r2SCAN meta-GGA predicts that SrCaLaFe3O9 (P3m1) has a net magnetic moment of 0.79 μB per atom.